* clean (001) surface of GaAs in the c(4×4)α reconstruction, reaction Sb(CH3)3(g) → Sb(CH3)2* + CH3* (dissociative adsorption; Sb(CH3)2 goes to the Ga atom and CH3 to the As atom) at the two atoms of one dimer (bare Ga and bare As), at the center dimer of a dimer block, 1.28 nm² supercell: HSE06-D3(BJ)//r2SCAN+rVV10 (remark: r2SCAN+rVV10 missed its lab check on barriers; a lower path may exist) ΔE‡ (from the adsorbed state) 2.59 eV, apparent activation energy (TS relative to the separated reactants) 1.11 eV, reverse activation energy 2.54 eV
* Ge(111) capped by a monolayer of H, one on each topmost Ge, etch step (*Ge)SiBr3 + Br(g) → *Ge• + SiBr4(g) (Br• breaking the last Si-Ge back bond, from the Si side), surface unit cell of 1.25 nm²: r2SCAN+rVV10 (remark: this method missed its lab check on barriers; a barrierless path may exist; its electronic state is in doubt; semilocal DFT tends to lower or remove radicals' barriers; the gas has taken charge in one state, which semilocal DFT tends to put too low) barrier height measured from the adsorbed state 0.16 eV
* NH2/NH-terminated β-Si3N4(10-10) (4.5 NH2/nm², 4.5 NH/nm²), etch step (*N)2SiF2 + HF(g) → (*N)SiF3 + *NH (HF breaking the Si-N back bond, with a neighbouring group of the surface as the proton's relay; once the site has reacted with 1 HF), 1.32 nm² supercell: HSE06-D3(BJ)//r2SCAN+rVV10 (remark: r2SCAN+rVV10 missed its lab check on barriers) barrier height ΔE‡ above the adsorbed pre-reaction complex 1.53 eV, E(TS) − E(separated reactants) 0.66 eV, reverse activation energy 1.68 eV
* Si0.5Ge0.5(100)-(2×1), with one Cl on each dimer atom, etch step Cl2(g) → Cl (held as an anion, near the surface but with no covalent bond to it) + Cl (on its neighbour Si and a further Ge), with the surface's Si-Ge parted (the first reaction of Cl2 near the Si-Si back bond of (*Ge)(*Si)SiCl2; once the site has reacted with 1 Cl2), 1.22 nm² cell: HSE06-D3(BJ)//r2SCAN+rVV10 with a ωB97M-V cluster correction (remark: r2SCAN+rVV10 missed its lab check on barriers; a higher saddle may lie on the way; another bond may react more easily; includes the strain of a crowded layer; one random arrangement of the alloy) barrier height measured from the adsorbed state 1.13 eV, energy of the transition state relative to the isolated reactants 0.92 eV, reverse activation energy 0.22 eV, overall barrier (largest rise from any state to a later one) 1.13 eV
* SiO2(101) surface (α-cristobalite) bearing 4.9 OH/nm² as single silanols, reaction O-SiMe3* + Ti(OiPr)4 → O-Ti(OiPr)3* + SiMe3(OiPr) (inhibitor's displacement; following O-H* + SiMe3(NMe2) → O-SiMe3* + HNMe2; the grafted Si is bonded to one O of the surface), surface cell area 1.63 nm²: RPBE//r2SCAN+rVV10 (remark: not checked against measurements; a higher saddle may lie on the way; a lower path may exist) ΔE‡ (from the adsorbed state) 2.89 eV, apparent activation energy (TS relative to the separated reactants) 3.16 eV, energy barrier of the reverse surface reaction, from adsorbed products 2.00 eV, overall reaction barrier, maximum energy rise from any state to a subsequent state, including product desorption 3.16 eV
* bare monoclinic WO3(001), reaction TiCl4 → TiCl3* + Cl* (dissociative adsorption), surface cell area 1.08 nm²: r2SCAN+rVV10 (remark: this method missed its lab check on barriers) ΔE‡ (from the adsorbed state) 0.45 eV, apparent activation energy (TS relative to the separated reactants) -0.68 eV, reverse activation energy 0.13 eV, overall energy barrier (largest rise from any state to a later one) 0.45 eV
* GaSb(110) clean surface, reaction Zn(C2H5)2(g) → ZnC2H5* + C2H5* (dissociative adsorption; ZnC2H5 goes to the Sb atom and C2H5 to the Ga atom) at two bonded surface atoms (bare Ga and bare Sb), surface cell area 1.58 nm²: HSE06-D3(BJ)//r2SCAN+rVV10 (remark: r2SCAN+rVV10 missed its lab check on barriers) ΔE‡ (from the adsorbed state) 0.09 eV, apparent activation energy (TS relative to the separated reactants) -0.94 eV, reverse activation energy 0.68 eV, overall energy barrier (largest rise from any state to a later one) 0.09 eV
* amorphous SiCN:H with a hydrogen content of 21 at.% (simulation cell Si46N32C26H28), reaction Si-C + H2 → Si-H + H-C of one molecule with one Si-C bond, at the bond giving the lowest saddle point located: PBE0-D3(BJ) on r2SCAN+rVV10 geometries (remark: barely checked against measurements; the glass is a bond-switching model; this glass's gap and easiest reactions may be those of defects; probably about 0.2 eV too low, to judge by coupled cluster on molecules) barrier to reaction from the molecule's energetically most favourable state beside the bond 1.29 eV
* hydroxylated monoclinic HfO2(-111), with 2.3 terminal OH and 2.3 bridging OH per nm², reaction O-H* + FeCp2 → O-Fe(C5H5)* + CpH (first ligand exchange), 1.31 nm² cell: r2SCAN+rVV10 (remark: this method missed its lab check on barriers; a spin crossing wasn't calculated; its electronic state is in doubt; the path was followed in a higher electronic state) ΔE‡ (from the adsorbed state) 2.09 eV, apparent activation energy (TS relative to the separated reactants) 1.23 eV, energy barrier of the reverse surface reaction, from adsorbed products 0.57 eV, overall reaction barrier, maximum energy rise from any state to a subsequent state, including product desorption 2.09 eV
* glassy HfSiO4, reaction Si-O + HCl → Si-Cl + H-O of one molecule with one Si-O bond, attack at the Si of one SiO4 unit, 1.62 Å bond taken as typical, leaving O shared by 2 Si with a bridging angle of 138°: r2SCAN on r2SCAN+rVV10 geometries (remark: barely checked against measurements; a learned potential made the glass; other bonds change too; probably about 0.2 eV too low, to judge by coupled cluster on molecules; the search is unsure in glasses with a metal; includes the molecule's move from another atom, where it may react more easily; the attacked bond doesn't fully break) barrier to reaction from the molecule's energetically most favourable state beside the bond 0.92 eV
* Si(100)-(2×1):H with one H per dimer atom, etch step (*Si)2(*SiH)SiH + HCl(g) → (*Si)2SiHCl + *SiH2 (HCl breaking the Si-Si dimer bond; doped with P; P in place of a subsurface Si, two bonds from the site), 1.18 nm² supercell: HSE06-D3(BJ)//r2SCAN+rVV10 (remark: r2SCAN+rVV10 missed its lab check on barriers; a state is metallic, and so sensitive to the k-mesh; for very heavy doping, and the dopant's effect is uncertain by about 0.1 eV; its electronic state is in doubt) barrier height ΔE‡ above the adsorbed pre-reaction complex 1.43 eV, overall energy barrier (largest rise from any state to a later one) 1.43 eV
* Ti(0001) with 7.6×10¹⁴ F/cm² on its terrace, etch step *TiF3 + *F → TiF4(g) (the Ti is an adatom, and takes F from the terrace), surface unit cell of 1.19 nm²: RPBE//r2SCAN+rVV10 (remark: not checked against measurements; a higher saddle may lie on the way; its electronic state is in doubt; r2SCAN+rVV10's magnetism here may be an artefact) ΔE‡ 0.90 eV, transition-state energy relative to the adsorbed products 0.52 eV, overall activation energy with desorption included, taken as the largest climb from any state to a later one 2.22 eV